Simulation summary

At the r²SCAN level, monoclinic Sr$_{5}$CaO$_{6}$ (C2/m, No. 12) (remark: doubtful) shows a conduction-band effective mass of 0.52 m_0.
According to DFT-LDA, Be5Pd (F-43m) has an electronic density of states near the Fermi level (within about 0.2 eV) of 0.134 states/eV per atom.
Experiment gives ZrSi2 (Cmcm) a band gap of 0 eV (metallic, no gap). According to HSE, ZrSi2 (Cmcm) has a calculated band gap of 0.00 eV.
Measurements on unstrained Pd2Ge (Fe2P type, P-62m) find a density of 10.69 g/cm³ (X-ray density). Measurements on unstrained Pd2Ge (Fe2P type, P-62m) find a = 6.673, c = 3.386 Å. According to r²SCAN, hexagonal Pd$_{2}$Ge (P-62m, No. 189) ((0001)-plane biaxial strain: +1%) has a unit cell dimension a of 6.749 Å, a unit-cell edge length c of 3.444 Å, a theoretical density of 10.47 g/cc, a mean distance to the closest neighbouring atom of 2.543 Å, a shortest bond length from Ge to its first coordination sphere of 2.493 Å and a longest center-to-vertex distance in the Ge coordination polyhedron of 2.702 Å.
At the GGA-PBEsol level, RhCu3 (P-6m2) shows an elastic Debye temperature θ$_{D}$ of 387.4 K.
At the r²SCAN level, rhombohedral GaAlAsBi (R3m, No. 160) shows a formation enthalpy of -0.20 eV/atom.
At the r²SCAN level, trigonal Na$_{2}$ThP$_{2}$ (P-3m1, No. 164) (+4.5% strain along the [0001] axis, no transverse cell relaxation) shows a calculated band gap of 1.69 eV.
At the HISS level, cubic ScRhNiCu (F-43m, No. 216) shows a mean atomic volume of 13.8 Å3/atom.
According to PET-OMat-S+D3(BJ) (machine-learned potential), rhombohedral MgCd$_{2}$Hg$_{2}$Te$_{5}$ (R3m, No. 160) ((0001)-plane biaxial strain: -1%) has a mean atomic volume of 34.2 Å3/atom.
At the GGA-PBEsol level, triclinic AgCuIn$_{2}$SeS$_{3}$ (P1, No. 1) shows an aggregate shear-wave velocity V$_{S}$ of 1.966 km s⁻¹ and an elastic Debye temperature θ$_{D}$ of 231.7 K.
According to r²SCAN, tetragonal Nb$_{5}$Re (P4/mmm, No. 123) has an electronic density of states near the Fermi level (within about 0.4 eV) of 0.885 states/eV per atom and a highest Gamma-point phonon wavenumber of the calculated cell of 245.4 cm-1.
According to Hartree-Fock, tetragonal InAl$_{4}$PSb$_{4}$ (I-4, No. 82) has a calculated band gap of 6.62 eV.
According to GGA-PBEsol, NbWRuC (P-6m2) has a single-crystal elastic constant C33 of 533.5 GPa, a single-crystal elastic constant C44 of 86.71 GPa, a ν (Hill average) of 0.314, a polycrystalline longitudinal sound velocity of 6.086 km s⁻¹, an aggregate shear-wave velocity V$_{S}$ of 3.172 km s⁻¹ and an elastic Debye temperature θ$_{D}$ of 448.1 K.
According to HSE, tetragonal SnSiO$_{4}$ (I-4, No. 82) (at p = 10 GPa) has a calculated minimum direct energy gap of 5.179 eV.
According to GGA-PBEsol, monoclinic AuSn (P2$_{1}$/m, No. 11) has a lowest q = 0 optical phonon frequency ν$_{opt}$ (minus sign if imaginary) of 44.39 cm-1.
At the r²SCAN level, Pb2F2ClBr (P4mm) shows a conduction-band effective mass of 0.42 m_0.
According to PET-OMAD-S (machine-learned potential), FeB-type HfSi (Pnma, No. 62) has a compression modulus of 144 GPa.
Experiment gives SnS2 (P-3m1) a density of 4.5 g/cm³ (288 to 298 K). According to r²SCAN, tetragonal SnS$_{2}$ (I-42d, No. 122) has a unit cell dimension a of 5.924 Å, a unit-cell edge length c of 9.895 Å, a theoretical density of 3.497 g/cc, a mean distance to the closest neighbouring atom of 2.411 Å and a mean Sn–neighbor distance (4 nearest neighbors) of 2.411 Å.
At the DFT-LDA level, Ta5Mo (P4/mmm) shows an electronic density of states near the Fermi level (within about 0.2 eV) of 1.073 states/eV per atom.
According to WC, trigonal MgCd$_{2}$P$_{2}$ (P-3m1, No. 164) has a formation enthalpy of -0.24 eV/atom.
According to GGA-PBEsol, rhombohedral Ti$_{2}$Ru$_{3}$Sb$_{2}$ (R3m, No. 160) has an elastic Debye temperature θ$_{D}$ of 407.1 K.
According to r²SCAN, tetragonal MgAl$_{2}$Se$_{4}$ (I-42m, No. 121) has a calculated band gap of 2.69 eV.
At the DSH level, rhombohedral YScIn$_{2}$N$_{4}$ (R-3m, No. 166) shows a calculated band gap of 3.15 eV.
According to GGA-PBEsol, rhombohedral LaTiN$_{2}$ (R-3m, No. 166) has a lowest q = 0 optical phonon frequency ν$_{opt}$ (minus sign if imaginary) of 120.9 cm-1, a phonon-limited basal-plane resistivity at 300 K of 21.14 μΩ-cm, a c-axis resistivity due to electron-phonon scattering at 300 K of 23.81 μΩ-cm, a λ of 0.557 and a 300 K electron mean free path of 5.819 nm.